DFT results

Crystal; System; Functional; Remark; C_Q(⁷¹Ga) [MHz]
amorphous InGaZnO4 generated with a cooling rate of 270 K/ps; Ga atom (bonded to 5 O at 1.88 to 2.02 Å), defect-free, quenched sample 4; LAK on r²SCAN geometries; "such values missed their lab check; a learned potential made the glass"; -16.9